Task: estimate the r2SCAN+rVV10 result for a substrate-free ZrO2 film with a thickness of 5 cation layers, cut parallel to the (111) plane of the polar Pca21 crystal (c as the polar axis, 4 O removed from each side per 46 Å² cell, 2 F added for every O removed) (remark: not checked against measurements; includes the effect of the field from its faces' net charge).
Answer: excess normal force per unit width per face along the 7.17 Å cell edge (positive in tension) -1.70 N/m, excess in-plane normal force per unit width per face perpendicular to the 7.17 Å cell edge (positive in tension) -0.82 N/m and magnitude of the excess shear stress per face along the 7.17 Å cell edge 0.21 N/m